* amorphous Ga-Zn oxide (Ga:Zn = 5:1), Ga atom (with a share of the trapped electrons; neighbours O at 1.85, 1.90 and 1.92 Å; nearest metal Ga at 2.45 Å; 1.62 Å from the defect) at an O vacancy with one H 2.1 Å away (charge -1; as H on metal; the missing O was bonded to 3 Ga; the metals nearest to the vacant site are Ga at 1.5 Å, Ga at 1.6 Å, Ga at 2.1 Å, Ga at 3.2 Å and Zn at 3.3 Å): r²SCAN (remark: such values missed their lab check; a learned potential made the glass; metals trap two of the electrons) quadrupole coupling C_Q of ⁷¹Ga -22.4 MHz, field-gradient asymmetry η 0.73
* V/Pd(100) (single adatom): PBEsol (remark: the same calculation in r2SCAN+rVV10 missed its lab check on metal adatoms; one such structure, met by chance) adsorption energy from the free atom, once it has entered or rearranged the surface -6.834 eV
* amorphous GaZnO_x (Ga/Zn = 2/1), O atom (bonded to 2 Ga and 1 Zn; 3.95 Å from the defect) at interstitial H (charge +1; as a hydroxyl; nearest metals Ga at 2.3 Å, Zn at 2.4 Å, Ga at 2.5 Å, Ga at 2.5 Å and Zn at 2.6 Å): HSE06 on r²SCAN geometries (remark: such values missed their lab check; a learned potential made the glass; the sign means little, as η is near 1) quadrupole coupling C_Q of ¹⁷O -5.04 MHz
* amorphous InGaZnO<sub>4</sub> slab bearing 6.9 OH per square nanometer of surface, band of the Si-O stretch of O bonded to Ga and Si (mixed with the Ga-O stretch of O bonded to Ga and Si; 2 modes per cell) at the reacting site after the step O-H* + O-SiMe2(NMe2)* → (O)2SiMe2* + HNMe2 (earlier: SiMe2(NMe2)2 binds at O-H and loses NMe2 as HNMe2), 1.2 nm² cell: PBEsol (remark: such values missed their lab check in r2SCAN+rVV10; one small patch, and a learned potential made the glass; the product may have lower forms) harmonic wavenumber (intensity-weighted mean) 927 cm-1
* reaction Rh(cod)(Cp)* + O* → Rh(Cp)* + cyclo[CH(O)CH2CH2CHCHCH2CH2CH]* on Rh(100), cod: 1,5-cyclooctadiene: harmonic transition-state theory on optB88-vdW//rev-vdW-DF2 (remark: the same calculation in rev-vdW-DF2 missed its lab check on barriers; the path may rise further; the barrier may be too low, as DFT didn't follow the whole path; only an estimate, as no saddle converged) log10 of the forward rate constant in s⁻¹ (200 °C, per site at unit coverages) -7.4, log10 of the forward rate constant in s⁻¹ (300 °C, per site at unit coverages) -3.7, log10 of the forward rate constant in s⁻¹ (400 °C, per site at unit coverages) -1.1, log10 of the backward rate constant in s⁻¹ (300 °C, per site at unit coverages) -14.3
* clean aluminum (111) surface, reaction B2H6 → H* + B2H5* (dissociative adsorption), 1.10 nm² cell: r²SCAN+rVV10 B-H distance at the transition state (a bond that the reaction breaks) 1.63 Å, lower bound on the transition state's imaginary frequency 540 cm-1
* zinc oxide (ZnO), (Sn<sub>Zn</sub> + H<sub>i</sub>) complex, net spin 1 μB at charge +2 and 0 μB at charge +1: DD-r²SCAN (remark: one charge is never the lowest (negative U); the pair isn't bound at some charges; such values missed their lab check) emission width at 0 K (electron capture at charge +2) 0.42 eV
* dissociation of adsorbed HCOOH into adsorbed CHOH and O on Cl-precovered Ir(111) (7.8 Cl atoms per nm²), 1.03 nm² cell: optB88-vdW//rev-vdW-DF2 (remark: the same calculation in rev-vdW-DF2 missed its lab check on clean surfaces' barriers; the layer rearranges into a higher form than its reference, and a lower one may exist; the search may have missed a lower arrangement of the layer) activation barrier from the adsorbed reactant 1.60 eV, reverse activation barrier from the separately adsorbed products 0.78 eV, energy of the transition state relative to the gas-phase reactant 1.25 eV
* hydroxylated α-cristobalite SiO<sub>2</sub>(101) (single silanols, 4.9 OH/nm²), C atom (in C2H6GaO3; bonded to 3 H and Ga) of the adsorbed product of the step O-GaMe2* + O3 → O-GaMe(OOOMe)* (earlier: GaMe3 binds at O-H and loses Me as CH4), coverage 0.61 per nm²: r²SCAN on r²SCAN+rVV10 geometries (remark: the product may have lower forms) Bader charge of C (ground state) -0.47 e, Bader charge of C (with the core hole, counting its charge) -1.23 e, adsorbate's gain of Bader electrons with the core hole (which overstates the charge transfer) 0.14
* Zn on Si's site near the interface of amorphous SiO<sub>2</sub> on amorphous InGaZnO<sub>4</sub> (model 2), 0.9 Å into the amorphous SiO2 from interface 2, at a site bonded to 4 O, Fermi level at the VBM of amorphous InGaZnO4, against hcp Zn and Si: r²SCAN (remark: one site in one model; includes a wider rearrangement of the stack; not converged with the cell's size; not checked against measurements) formation energy (charge -2) 8.18 eV
* short-circuited capacitor of tetragonal P4mm PbZr<sub>0.5</sub>Ti<sub>0.5</sub>O<sub>3</sub>(001) with TiC(001) electrodes, 16 cation planes thick, ending in (Zr,Ti)O2 below and PbO above, ordered alloy, rock-salt TiC strained to fit the film, abrupt single-domain model, polarized away from the top interface, at the interface that the polarization points toward: r²SCAN+rVV10 (remark: not checked against measurements; the electrode is strained by up to 7.7%) areal density of contacts from the film's Ti to the electrode's C 3.1 per nm², shortest length of contacts from the film's Ti to the electrode's C 2.00 Å, mean length of contacts from the film's Ti to the electrode's C 2.00 Å, areal density of contacts from the film's Zr to the electrode's C 3.1 per nm², shortest length of contacts from the film's Zr to the electrode's C 2.18 Å, mean length of contacts from the film's Zr to the electrode's C 2.18 Å
* Si-C bond cleavage of the SiF<sub>3</sub>-C<sub>2</sub>H<sub>5</sub> cluster by the OH⁻ anion in aqueous solution (pristine or plasma-exposed low-k film model), 3 further explicit waters, etchant at 1 mol/L, associative path: ωB97M-V/SMD//B3LYP-D4 (remark: this method missed its lab check; the change with temperature is unreliable) Gibbs energy barrier at 80 °C (largest rise from the reactants or any minimum reached first) 143.0 kJ/mol, log10 of the Eyring rate per bond in s⁻¹ (80 °C, 1 mol/L of etchant) -8.3
* β-silicon nitride [P6<sub>3</sub>/m], Ta<sub>i</sub>, net spin 0 μB at charge -1 and 1 μB at charge -2, in a metastable form at charge -1: HSE06 (remark: one charge is never the lowest (negative U); a lower electronic state was found; the same atoms are lower as another defect; such values missed their lab check) emission width at 0 K (electron capture at charge -1) 0.48 eV, emission width at 0 K (hole capture at charge -2) 0.49 eV
* Hf(NH)I* dissociation into HfI* and NH* on the Hf/N-terminated HfN(100) surface: RPBE//rev-vdW-DF2 (remark: this method puts whole depositions too far uphill) reaction energy (each species adsorbed separately) 2.12 eV
* tetragonal BTO [P4mm], Pd<sub>Ba</sub>, with the pure elements as reservoirs: HSE06 (remark: the perfect host is probably unstable at 0 K; a hybrid suits this metal reservoir poorly; not checked against measurements) formation energy with Fermi level in mid gap 6.54 eV, most stable charge with Fermi level in mid gap 0.00 e, formation energy with Fermi level at valence band top (charge +2) 5.25 eV, formation energy with Fermi level at valence band top (charge +1) 5.62 eV, formation energy with Fermi level at valence band top (charge 0) 6.54 eV, formation energy with Fermi level at valence band top (charge -1) 9.31 eV
* amorphous oxide with a metal composition of In:Ga:Zn = 4:1:1, In atom (bonded to 6 O at 2.07 to 2.48 Å), defect-free, quenched sample 7: r²SCAN (remark: such values missed their lab check, which had only other elements; a learned potential made the glass) quadrupole coupling C_Q of ¹¹⁵In -247 MHz, field-gradient asymmetry η 0.88
* gas-phase dissociation RhCp(vtms)(CO) → Rh(vtms)(CO) + Cp, vtms: vinyltrimethylsilane: r²SCAN-D4//ωB97X-D3(BJ) (remark: not checked against measurements) bond dissociation energy at 0 K 3.47 eV
* free-standing ZrO<sub>2</sub> slab (parent phase: monoclinic P21/c, orientation: (-111), cation layers: 6), bare, doped with 1 Ta for Zr and 1 N for O per 44 Å² cell, dopants in the middle layers: r²SCAN+rVV10 (remark: not checked against measurements) mean change on doping in the bond vectors of cation layer 1 (counted from the surface, mean of both faces) 0.01 Å, mean change on doping in the bond vectors of cation layer 2 (counted from the surface, mean of both faces) 0.03 Å, mean change on doping in the bond vectors of cation layer 3 (counted from the surface, mean of both faces) 0.07 Å
* As<sub>2</sub>Se<sub>3</sub> in non-crystalline form, reaction As-Se + H2 → As-H + H-Se of one molecule with one As-Se bond, at one 2.67 Å bond picked for a low transition state, with the attacked As bonded to 3 Se, and the leaving Se to 2 As at an angle of 108° to the bond: r²SCAN+rVV10 (remark: a learned potential made the glass) zero-point correction to the energy of the molecule beside the bond before it reacts (relative to the free gas and the empty glass) 0.11 eV, zero-point correction to the transition-state energy (relative to the free gas and the empty glass) 0.08 eV, zero-point correction to the reaction energy (from the free gas and the empty glass) 0.14 eV
* Ag<sub>3</sub>Sn [Pmmn], D0a structure, axes b < c < a, in shear on (010) along [001], other stresses relaxed: r²SCAN true shear stress (at 1.4% shear strain) 0.43 GPa, true shear stress (at 3.5% shear strain) 1.03 GPa, true shear stress (at 7% shear strain) 1.82 GPa, true shear stress (at 8.8% shear strain) 2.07 GPa, true shear stress (at 9.6% shear strain) 2.16 GPa, true shear stress (at 10.5% shear strain) 2.20 GPa
* dimerized (100) face of Si<sub>0.5</sub>Ge<sub>0.5</sub>, each dimer carrying OH on its silicon atom and H on its germanium atom, with the OH groups zigzagging from side to side along the row, adsorbed product of the step O-H* + InMe3 → O-InMe2* + CH4, coverage 0.82 per nm²: r²SCAN on r²SCAN+rVV10 geometries (remark: one random arrangement of the alloy; the product may have lower forms) shift of the vacuum level by the adsorbate (relative to the adsorbate-free surface) -0.24 eV
* reaction NiCp(NO)* → Ni(cyclo[CCHCHCHCH])(NO)* + H* on Ni-terminated δ-Ni2Si(100) (axes b < a < c) precovered with 4.8 I per nm², 1.05 nm² cell: optB88-vdW//rev-vdW-DF2 (remark: the same calculation in rev-vdW-DF2 missed its lab check on clean surfaces' barriers) activation barrier from the adsorbed reactant 1.31 eV, energy of the transition state relative to the gas-phase reactant -0.20 eV
* anatase TiO2 (I41/amd) with Sb on 1.56% of the Ti sites (4.6×10²⁰ cm⁻³), periodic array of neutral dopants, at the undoped r2SCAN lattice, no spin-orbit coupling: r²SCAN (remark: not checked against measurements) Fermi level above the conduction band edge (undoped host with as many electrons in rigid bands) 0.213 eV, density of states at the Fermi level (undoped host with as many electrons in rigid bands) 3.6e+21 per eV per cm³
* Al diffusion along the coincidence interface of Cu(111) with two sheets of 2H-MoS2, matched at 19:12 surface cells, rotated by 6.6°, MoS2 strained by -0.2% and -0.2%: rev-vdW-DF2 (remark: the same calculation in r2SCAN missed its lab check; an idealized interface) migration barrier of the pair of substitutional Al and a vacancy on Cu sites (along [-101]) 1.05 eV, migration barrier of the pair of substitutional Al and a vacancy on Cu sites (along [1-21]) 1.05 eV
* single WSe<sub>2</sub> sheet placed on a single polar sheet of CuBiP<sub>2</sub>Se<sub>6</sub>, 2×2 on 1×1 cells, the polar layer strained to fit, the polar layer's dipole away from WSe2, which lies on its side without the Cu: r²SCAN+rVV10 (remark: not checked against measurements) valence band offset (WSe2's edge minus the polar layer's) 0.680 eV, valence band edge of WSe2 relative to the vacuum below the polar layer -5.071 eV, conduction band offset (WSe2's edge minus the polar layer's) 0.699 eV, conduction band edge of WSe2 relative to the vacuum below the polar layer -3.377 eV
* Ga on Mo's site in free-standing monolayer 2H-MoSe2: rev-vdW-DF2 (remark: a lower bound, as the guest's own compounds aren't counted; not checked against measurements) formation energy when neutral (Mo-rich, with Ga from solid Ga) 4.02 eV, formation energy when neutral (Se-rich, with Ga from solid Ga) 2.17 eV
* gallium arsenide (GaAs) [F-43m], Bi substituting for As at the As core of an intrinsic (vacancy-type) Frank partial, Burgers vector 1/3⟨111⟩, line along ⟨110⟩, fault plane (111), lowest core structure found, one defect per 16.0 Å of line: r²SCAN distance from Bi to its nearest atom (in the bulk, charge 0) 2.64 Å, Löwdin charge of Bi (in the bulk, charge 0) 0.20 e, relaxation volume (in the bulk, charge 0) 15.7 Å³
* GeSe<sub>2</sub> in non-crystalline form, one HF molecule, at one cell's bottleneck, centred 2.47 Å from the nearest atom of the undisturbed glass, closest contact H to Se 2.36 Å, at the transition state: r²SCAN+rVV10 (remark: a learned potential made the glass; what the saddle joins is unconfirmed; the top is approximate, as no saddle converged) Bader charge of the molecule -0.09 e, bond length in the molecule 0.949 Å, largest displacement of an atom of the glass 0.81 Å, strain energy of the glass 0.17 eV
* monoclinic zirconium dioxide, (C<sub>O</sub> + Ge<sub>Zr</sub>) complex, charge -1, spin 1/2, on the O site with 4 Zr at a mean 2.21 Å, about C1 symmetry, nucleus: Zr with 6 O at 2.07 to 2.29 Å and 1 C at 2.50 Å, 2.5 Å from the atom with the most spin: PBEsol on HSE06 geometries (remark: this charge is never the stable one; the isotropic part lacks core polarization) axial ⁹¹Zr hyperfine coupling b (A∥ = a + 2b) -1.94 MHz
* α-aluminum oxide [R-3c], As<sub>Al</sub>, net spin 1 μB at charge +1 and 0 μB at charge 0: DD-r²SCAN (remark: one charge is never the lowest (negative U); such values missed their lab check) relaxation energy (charge +1, from the geometry of charge 0) 1.52 eV, Huang Rhys factor (charge +1, from the geometry of charge 0) 20, effective phonon energy (charge +1, along the +1/0 configuration coordinate) 68 meV, relaxation energy (charge 0, from the geometry of charge +1) 1.73 eV, Huang Rhys factor (charge 0, from the geometry of charge +1) 23, effective phonon energy (charge 0, along the +1/0 configuration coordinate) 69 meV
* aqueous oxidation of the Ge-Si bond of Ge(OH)-Si at a corner of a ten-atom cage cut from silicon and capped with H, as on a (111) face, with Si elsewhere (a cluster model of SiGe) by H2O2, 3 further explicit waters, etchant at 1 mol/L, multistep oxidation: PBE0-D3(BJ)/SMD//B3LYP-D4 (remark: this method missed its lab check; the change with temperature is unreliable; ωB97M-V's barriers for Ge and SiGe are far above those from measured etch rates) log10 of the Eyring rate per bond in s⁻¹ (80 °C, 1 mol/L of etchant) -1.5
* beta-gallium(III) oxide [C2/m], (F<sub>O</sub> + V<sub>Ga</sub>) complex, on the Ga site with 4 O neighbours at a mean 1.84 Å and the O site with 3 Ga neighbours at a mean 1.91 Å, net spin 1 μB at charge -1 and 0 μB at charge -2, in a metastable form at charge -2: DD-r²SCAN transition level above valence band (-1/-2) 3.08 eV, transition level below conduction band (-1/-2) 2.46 eV